Compound; Symmetry; System; Theory; Remark; Result
BiSbSe3; -; sheet; PBEsol; -; E_vac − E_CBM 4.99 eV
ordered Mg₀.₅Zn₀.₅F₂; #65; -; PBE+D3(BJ); doubtful: it includes the strain energy of another functional's geometry; formation energy -2.92 eV per atom
HfGeO₄; #115; -; TPSS; -; calculated minimum vertical band gap 1.087 eV
NbTaTiN₃; #25; -; LDA; -; calculated Eg 0.00 eV
LuLaNa₂S₄; #12; -; MACE-MPA-0 (machine-learned potential); -; formation energy -1.84 eV per atom
Li2VNbO6; P4/m; -; SevenNet-l3i5 (machine-learned potential); without LO-TO splitting; highest Γ-point phonon frequency 824 cm-1
Au₂Th; #191; -; PBEsol; without LO-TO splitting; highest Γ-point phonon frequency 146 cm-1
ordered Hf₀.₄Zr₀.₂Ti₀.₄O₂; #160; -; r²SCAN; -; volume 10.2 Å³/atom